First-principles data

crystal, system, functional, remark, result
Si-H bond cleavage in Si(OSiH₃)(SiH₃)₂-H (cluster model of Si native oxide) by aqueous HF₂⁻, "1 M etchant, 3 more waters treated explicitly, associative channel", PBE0-D3(BJ)/SMD//B3LYP-D4, this method missed its lab check, "free energy of the pre-reaction complex with respect to the isolated reactants at 25 °C 34.7 kJ/mol; ΔG(separated reactants → intermediate adduct) at 25 °C 38.4 kJ/mol; Gibbs energy of the second transition state relative to the separated reactants (Si-F forms, Si-H breaks and H transfer, 25 °C) 67.7 kJ/mol; Gibbs free energy of the product complex relative to the separated reactants at 25 °C -51.4 kJ/mol"
aqueous silicon oxynitride etch step in which water breaks the Si-O bond of the model cluster Si(NHSiH₃)(OSiH₃)(OH)-OSiH₃ with the help of H₃PO₄, "1 M etchant, 3 more waters treated explicitly, associative channel", r2SCAN-D4/SMD//B3LYP-D4, this method missed its lab check, "free energy of the pre-reaction complex with respect to the isolated reactants at 25 °C 26.8 kJ/mol; Gibbs free energy of the first transition state (Si-O bond formation) relative to the separated reactants at 25 °C 58.1 kJ/mol; free-energy difference at 25 °C (first intermediate, an adduct, minus separated reactants) 46.2 kJ/mol; free energy at 25 °C of the second activated complex (2 hydrogen transfers) relative to the sum of the individual reactant free energies 40.9 kJ/mol; relative Gibbs energy of the adduct INT2 (25 °C, separated reactants as zero) 28.5 kJ/mol; free energy at 25 °C of the third activated complex (2 hydrogen transfers) with the separated reactants taken as zero 69.8 kJ/mol"
aqueous Si-O scission with HF₂⁻ as the etching species (Si(OSiH₃)₂F-OSiH₃ cluster for SiO₂), "1 M etchant, 3 more waters treated explicitly, associative channel", LC-ωPBE-D3(BJ)/SMD//B3LYP-D4, this method missed its lab check, "free energy of the pre-reaction complex with respect to the isolated reactants at 25 °C 26.2 kJ/mol; Gibbs free energy of the first transition state (Si-F bond formation) relative to the separated reactants at 25 °C 46.0 kJ/mol; free-energy difference at 25 °C (first intermediate, an adduct, minus separated reactants) 21.5 kJ/mol; Gibbs free energy of TS2 (Si–F bond formation and 3 H transfers) relative to the separated reactants at 25 °C 55.0 kJ/mol; relative Gibbs energy of the adduct INT2 (25 °C, separated reactants as zero) 28.6 kJ/mol; Gibbs free energy of TS3 (Si-O bond cleavage) relative to the separated reactants at 25 °C 38.0 kJ/mol"
the aqueous cleavage of the Si-O bond of Si(SiH3)3-OH (a cluster model of silicon) by HF with H3O⁺, "3 further explicit waters, etchant at 1 mol/L, its parts already together, direct path with no adduct", PBE0-D3(BJ)/SMD//B3LYP-D4, this method missed its lab check, "free energy of the pre-reaction complex with respect to the isolated reactants at 25 °C 22.3 kJ/mol; G(TS) − G(separated reactants) for Si–F bond making, Si–O bond breaking and 3 H transfers at 25 °C 54.2 kJ/mol; Gibbs free energy of the product complex relative to the separated reactants at 25 °C 9.5 kJ/mol"
the aqueous oxidation of the Si-Sb bond of SiH2(OH)-SbH2 (a cluster model of antimony-doped silicon) by H2O2, "3 further explicit waters, etchant at 1 mol/L, multistep oxidation", LC-ωPBE-D3(BJ)/SMD//B3LYP-D4, this method missed its lab check, "free energy of the pre-reaction complex with respect to the isolated reactants at 25 °C 24.7 kJ/mol; free-energy difference at 25 °C (first intermediate, an adduct, minus separated reactants) 77.4 kJ/mol; G_rel(TS2) at 25 °C (Si–Sb bond rupture, isolated reactants = 0) 86.6 kJ/mol; G_rel of intermediate 2 after bond scission and attachment of a new group to the center (25 °C, reference: separated reactants) 75.1 kJ/mol; Gibbs energy of the third transition state relative to the separated reactants (Sb-O forms, O-O breaks and H transfer, 25 °C) 107.4 kJ/mol; Gibbs free energy of the product complex relative to the separated reactants at 25 °C -401.8 kJ/mol"
aqueous Y-O scission with OH⁻ as the etching species (Y(OH)₂(H₂O)-OY(OH)₂(H₂O) cluster for Y₂O₃), "3 additional explicit water molecules, 1 M etchant, hydrolysis", ωB97M-V/C-PCM//B3LYP-D4, "this method missed its lab check; includes the metal's uptake of water; the metal may hold too few waters; forms with a further bridge, which can be much lower, were left out", "free energy of the pre-reaction complex with respect to the isolated reactants at 25 °C -133.9 kJ/mol; transition-state Gibbs energy with respect to the separated reactants (Y–O scission, 25 °C) -84.0 kJ/mol; Gibbs free energy of the product complex relative to the separated reactants at 25 °C -86.8 kJ/mol"
reaction of OH⁻(aq) with the low-k SiOCH model cluster Si(OH)₂F-CH₃ that cleaves the Si–C bond, "1 M etchant, 3 more waters treated explicitly, associative channel", PBE0-D3(BJ)/SMD//B3LYP-D4, this method missed its lab check, "free energy of the pre-reaction complex with respect to the isolated reactants at 25 °C -15.3 kJ/mol; ΔG‡(TS1) vs. separated reactants (Si–O formation + H transfer, 25 °C) 39.6 kJ/mol; ΔG(separated reactants → intermediate adduct) at 25 °C 9.0 kJ/mol; free energy of the second transition state (Si–C bond breaking, 2 hydrogen transfers) with respect to the isolated reactants at 25 °C 123.3 kJ/mol; Gibbs free energy of the product complex relative to the separated reactants at 25 °C -100.4 kJ/mol"
germanium–hydrogen bond cleavage by HF in aqueous media for germanium modeled as a Ge(GeH₃)₂F–H cluster, "1 M etchant, 3 more waters treated explicitly, associative channel", r2SCAN-D4/SMD//B3LYP-D4, this method missed its lab check, "free energy of the pre-reaction complex with respect to the isolated reactants at 25 °C 24.3 kJ/mol; ΔG(separated reactants → intermediate adduct) at 25 °C 35.3 kJ/mol; ΔG_TS2 (Ge-H breaking + H transfer, T = 25 °C, relative to the free reactants) 100.7 kJ/mol; Gibbs free energy of the product complex relative to the separated reactants at 25 °C -0.1 kJ/mol"
reaction of the silicon oxynitride model cluster Si(OSiH₃)₂(OH)-NHSiH₃ with HF in water to break the Si–N bond, "1 M etchant, 3 more waters treated explicitly, associative channel", PBE0-D3(BJ)/SMD//B3LYP-D4, this method missed its lab check, "free energy of the pre-reaction complex with respect to the isolated reactants at 25 °C 23.6 kJ/mol; ΔG‡(TS1) vs. separated reactants (Si–F formation + H transfer, 25 °C) 56.9 kJ/mol; free-energy difference at 25 °C (first intermediate, an adduct, minus separated reactants) 48.1 kJ/mol; relative Gibbs energy of the adduct INT2 (25 °C, separated reactants as zero) 5.5 kJ/mol; Gibbs free energy of TS3 (Si-N bond cleavage) relative to the separated reactants at 25 °C 9.6 kJ/mol; Gibbs free energy of the product complex relative to the separated reactants at 25 °C -20.2 kJ/mol"
"aqueous cleavage of the Sn-O bond of Sn(OH)3-OGa(OH)2(H2O) (a cluster model of an oxide of In, Ga, Zn or Sn, such as IGZO or ITO) by oxalic acid", "3 additional explicit water molecules, 1 M etchant, pathway in which the metal first binds the incoming group", ωB97M-V/SMD//B3LYP-D4, "this method missed its lab check; includes the metal's uptake of water; the metal may hold too few waters; forms with a further bridge, which can be much lower, were left out", "free energy of the pre-reaction complex with respect to the isolated reactants at 25 °C -37.9 kJ/mol; Gibbs free energy of the first transition state (Sn-O bond formation) relative to the separated reactants at 25 °C -34.6 kJ/mol; relative free energy ΔG of IM1 at 25 °C (bond still intact, new ligand other than water at the metal centre, separated reactants taken as zero) -84.1 kJ/mol; Gibbs energy at 25 °C of the second transition state, where the tin–oxygen bond forms, referenced to infinitely separated reactants -28.1 kJ/mol; ΔG(IM2) relative to isolated reactants (bond unbroken, new metal-bound group other than H₂O, T = 25 °C) -115.5 kJ/mol; Gibbs free energy of TS3 (Sn-O bond cleavage) relative to the separated reactants at 25 °C -66.7 kJ/mol"
the aqueous cleavage of the In-As bond of InCl2(H2O)-AsH2 (a cluster model of InAs) by HCl, "3 further explicit waters, etchant at 1 mol/L, its parts already together, a path on which the metal first binds the new group", ωB97M-V/SMD//B3LYP-D4, this method missed its lab check; includes the metal's uptake of water; the metal may hold too few waters, "free energy of the pre-reaction complex with respect to the isolated reactants at 25 °C 14.5 kJ/mol; Gibbs free energy of the first transition state (In-Cl bond formation) relative to the separated reactants at 25 °C 26.8 kJ/mol; relative free energy ΔG of IM1 at 25 °C (bond still intact, new ligand other than water at the metal centre, separated reactants taken as zero) -14.5 kJ/mol; ΔG(separated reactants → TS2) at 25 °C (H transfer) 36.5 kJ/mol; ΔG(IM2) relative to isolated reactants (bond unbroken, new metal-bound group other than H₂O, T = 25 °C) -15.5 kJ/mol; Gibbs free energy of the product complex relative to the separated reactants at 25 °C -3.6 kJ/mol"
"aqueous reaction SiF₃-NHSi(OH)₃ + HF + H₃O⁺ (Si–N cleavage, silicon nitride cluster model)", "with 3 extra water molecules treated explicitly, 1 mol L⁻¹ preassembled etchant, via an associative pathway", r2SCAN-D4/SMD//B3LYP-D4, this method missed its lab check, "free energy of the pre-reaction complex with respect to the isolated reactants at 25 °C 19.8 kJ/mol; ΔG‡(TS1) vs. separated reactants (Si–F formation + H transfer, 25 °C) 33.7 kJ/mol; free-energy difference at 25 °C (first intermediate, an adduct, minus separated reactants) 14.6 kJ/mol; ΔG(separated reactants → TS2) at 25 °C (H transfer) 17.8 kJ/mol; relative Gibbs energy of the adduct INT2 (25 °C, separated reactants as zero) -21.2 kJ/mol; ΔG‡ of TS3 for Si–O formation with H transfer at 25 °C, measured from the separated reactants -11.0 kJ/mol"
reaction in which two HF molecules split the Si–O bond of Si(OSiH₃)₂(CH₃)–OSiH₃ (a cluster model of a low-dielectric-constant organosilicate) in water, "3 extra explicit H2O, [preassociated etchant] = 1 M, direct route, no adduct", LC-ωPBE-D3(BJ)/SMD//B3LYP-D4, this method missed its lab check, "free energy of the pre-reaction complex with respect to the isolated reactants at 25 °C 34.7 kJ/mol; G(TS) − G(separated reactants) for Si–F bond making, Si–O bond breaking and 5 H transfers at 25 °C 77.8 kJ/mol; Gibbs free energy of the product complex relative to the separated reactants at 25 °C 34.8 kJ/mol"
H₂SO₄-assisted hydrolysis of the Si–N bond in the silicon nitride cluster model Si(NHSiH₃)₂(OH)-NHSiH₃ in aqueous solution, "with 3 extra water molecules treated explicitly, 1 mol L⁻¹ preassembled etchant, via an associative pathway", LC-ωPBE-D3(BJ)/SMD//B3LYP-D4, this method missed its lab check, "free energy of the pre-reaction complex with respect to the isolated reactants at 25 °C 11.5 kJ/mol; Gibbs free energy of the first transition state (Si-O bond formation) relative to the separated reactants at 25 °C 31.5 kJ/mol; free-energy difference at 25 °C (first intermediate, an adduct, minus separated reactants) 14.9 kJ/mol; ΔG(separated reactants → TS2) at 25 °C (H transfer) 25.5 kJ/mol; relative Gibbs energy of the adduct INT2 (25 °C, separated reactants as zero) 17.8 kJ/mol; free energy at 25 °C of the third activated complex (2 hydrogen transfers) with the separated reactants taken as zero 25.6 kJ/mol"
F⁻-mediated splitting of Si(OH)₃-NHBH₂ (SiBN model cluster) at its Si–N bond under aqueous conditions, "1 M etchant, 3 more waters treated explicitly, associative channel", ωB97M-V/SMD//B3LYP-D4, this method missed its lab check, free energy of the pre-reaction complex with respect to the isolated reactants at 25 °C 10.5 kJ/mol; Gibbs free energy of the first transition state (Si-F bond formation) relative to the separated reactants at 25 °C 37.1 kJ/mol; ΔG(separated reactants → intermediate adduct) at 25 °C 29.3 kJ/mol; free-energy change from the separated reactants to the second transition state (Si–N bond scission accompanied by hydrogen transfer) at 25 °C 95.2 kJ/mol; Gibbs free energy of the product complex relative to the separated reactants at 25 °C -16.8 kJ/mol
the aqueous cleavage of the Ge-O bond of GeF3-OSiH3 (a cluster model of SiGe's oxide) by HF2⁻, "3 further explicit waters, etchant at 1 mol/L, associative path", ωB97M-V/SMD//B3LYP-D4, this method missed its lab check, "free energy of the pre-reaction complex with respect to the isolated reactants at 25 °C 32.6 kJ/mol; free-energy difference at 25 °C (first intermediate, an adduct, minus separated reactants) -53.1 kJ/mol; ΔG‡ of TS2 (Ge–F bond making with H transfer, 25 °C) measured from the separated reactants -43.9 kJ/mol; relative Gibbs energy of the adduct INT2 (25 °C, separated reactants as zero) -85.7 kJ/mol; relative Gibbs energy of intermediate 3 (adduct, 25 °C, separated reactants = 0) -89.1 kJ/mol; ΔG_TS4 relative to the sum of the isolated reactants (Ge-O scission, T = 25 °C) -42.5 kJ/mol"
Si-C bond breaking by HF in the water-solvated SiF₃-CH₃ cluster model of a low-permittivity organosilicate, "1 M etchant, 6 more waters treated explicitly, associative channel", ωB97M-V/C-PCM//B3LYP-D4, this method missed its lab check, "free energy of the pre-reaction complex with respect to the isolated reactants at 25 °C 39.0 kJ/mol; ΔG‡(TS1) vs. separated reactants (Si–F formation + H transfer, 25 °C) 54.2 kJ/mol; free-energy difference at 25 °C (first intermediate, an adduct, minus separated reactants) 24.3 kJ/mol; Gibbs energy at 25 °C of the second transition state, where the silicon–oxygen bond forms, referenced to infinitely separated reactants 69.8 kJ/mol; relative Gibbs energy of the adduct INT2 (25 °C, separated reactants as zero) 56.8 kJ/mol; Gibbs energy of the third transition state relative to the separated reactants (Si-C breaks and H transfer, 25 °C) 156.0 kJ/mol"
In-O hydrolysis step in acidic wet etching of In₂O₃ (modeled by the In(OH)₂(H₂O)-OIn(OH)₂(H₂O) cluster) with aqueous H₃O⁺, "3 additional explicit water molecules, 1 M etchant, hydrolysis", ωB97M-V/C-PCM//B3LYP-D4, "this method missed its lab check; includes the metal's uptake of water; the metal may hold too few waters; forms with a further bridge, which can be much lower, were left out", "free energy of the pre-reaction complex with respect to the isolated reactants at 25 °C -97.1 kJ/mol; transition-state Gibbs energy with respect to the separated reactants (In–O scission, 25 °C) -31.4 kJ/mol; Gibbs free energy of the product complex relative to the separated reactants at 25 °C -47.4 kJ/mol"
Si–O bond-breaking reaction of the SiO₂ model cluster SiF₃-OSiH₃ with HF and AcOH in water, "with 3 extra water molecules treated explicitly, 1 mol L⁻¹ preassembled etchant, via an associative pathway", ωB97M-V/SMD//B3LYP-D4, this method missed its lab check, "free energy of the pre-reaction complex with respect to the isolated reactants at 25 °C 22.0 kJ/mol; ΔG‡(TS1) vs. separated reactants (Si–F formation + H transfer, 25 °C) 24.9 kJ/mol; free-energy difference at 25 °C (first intermediate, an adduct, minus separated reactants) -3.6 kJ/mol; Gibbs free energy of TS2 (Si–O bond formation and 2 H transfers) relative to the separated reactants at 25 °C 12.6 kJ/mol; relative Gibbs energy of the adduct INT2 (25 °C, separated reactants as zero) -11.3 kJ/mol; Gibbs free energy of TS3 (Si-O bond cleavage) relative to the separated reactants at 25 °C 16.7 kJ/mol"
Si-O hydrolysis step in acidic wet etching of SiO₂ (modeled by the Si(OH)₃-OSi(OH)₃ cluster) with aqueous H₃O⁺, "1 further explicit water, etchant at 1 mol/L, associative path", LC-ωPBE-D3(BJ)/SMD//B3LYP-D4, "this method missed its lab check; with so few waters the separated reactants lie too high, so the etchant seems too reactive", free energy of the pre-reaction complex with respect to the isolated reactants at 25 °C 24.4 kJ/mol; ΔG(separated reactants → intermediate adduct) at 25 °C 76.7 kJ/mol; free-energy change from the separated reactants to the second transition state (Si–O bond scission accompanied by hydrogen transfer) at 25 °C 85.9 kJ/mol; Gibbs free energy of the product complex relative to the separated reactants at 25 °C 45.9 kJ/mol
breaking of the Si-N bond by OH⁻(aq) in SiN_x modeled as the cluster Si(OH)₃-N(SiH₃)₂, "1 M etchant, 3 more waters treated explicitly, associative channel", PBE0-D3(BJ)/SMD//B3LYP-D4, this method missed its lab check, "free energy of the pre-reaction complex with respect to the isolated reactants at 25 °C -21.7 kJ/mol; ΔG‡(TS1) vs. separated reactants (Si–O formation + H transfer, 25 °C) 50.8 kJ/mol; ΔG(separated reactants → intermediate adduct) at 25 °C 21.7 kJ/mol; free-energy change from the separated reactants to the second transition state (Si–N bond scission accompanied by hydrogen transfer) at 25 °C 53.8 kJ/mol; Gibbs free energy of the product complex relative to the separated reactants at 25 °C -35.5 kJ/mol"
Si–H oxidation in Si(GeH₃)₂(SiH₃)–H (SiGe model cluster) by HO₂⁻(aq), "with 3 extra water molecules treated explicitly, 1 mol L⁻¹ etchant, oxidation via a multistep mechanism", ωB97M-V/C-PCM//B3LYP-D4, this method missed its lab check, free energy of the pre-reaction complex with respect to the isolated reactants at 25 °C 28.3 kJ/mol; Gibbs free energy of the first transition state (Si-O bond formation) relative to the separated reactants at 25 °C 26.0 kJ/mol; ΔG(separated reactants → intermediate adduct) at 25 °C 3.1 kJ/mol; Gibbs free energy of the product complex relative to the separated reactants at 25 °C -411.0 kJ/mol
"aqueous Si(NH₂)₃-N(CH₃)SiH₃ + HF reaction (Si–N cleavage, SiCN cluster model)", "1 M etchant, 3 more waters treated explicitly, associative channel", ωB97M-V/C-PCM//B3LYP-D4, this method missed its lab check, "free energy of the pre-reaction complex with respect to the isolated reactants at 25 °C 9.1 kJ/mol; Gibbs free energy of the first transition state (Si-F bond formation) relative to the separated reactants at 25 °C 27.7 kJ/mol; free-energy difference at 25 °C (first intermediate, an adduct, minus separated reactants) -26.4 kJ/mol; relative Gibbs energy of the adduct INT2 (25 °C, separated reactants as zero) 17.0 kJ/mol; ΔG(separated reactants → H-transfer TS3) at 25 °C 23.3 kJ/mol; relative Gibbs energy of intermediate 3 (adduct, 25 °C, separated reactants = 0) -2.3 kJ/mol"
"GeH(SiH₃)F-H + HF₂⁻ (aqueous Ge-H cleavage, SiGe cluster model)", "1 M etchant, 3 more waters treated explicitly, associative channel", r2SCAN-D4/SMD//B3LYP-D4, this method missed its lab check, "free energy of the pre-reaction complex with respect to the isolated reactants at 25 °C 13.3 kJ/mol; ΔG(separated reactants → intermediate adduct) at 25 °C 13.1 kJ/mol; ΔG_TS2 (Ge-H breaking + H transfer, T = 25 °C, relative to the free reactants) 99.0 kJ/mol; Gibbs free energy of the product complex relative to the separated reactants at 25 °C -14.2 kJ/mol"